{"formula": "Cd2SO", "sg": "P4/mmm", "xc": "LDA", "remark": "doubtful: it includes the strain energy of another functional's geometry", "mixing enthalpy with respect to Fm-3m CdO and Fm-3m CdS [meV per atom]": 184.6}